{"formula": "H at the Σ27 (115)[1-10] symmetric tilt grain boundary in fcc Cu", "case": "interstitial, 1.0 solute atoms per nm²", "xc": "r2SCAN meta-GGA", "remark": "may depend on the cell's size", "closest H-Cu approach [Å]": 1.82, "Bader charge of the H solute [e]": -0.29, "expansion normal to the boundary relative to the clean boundary [Å]": 0.02}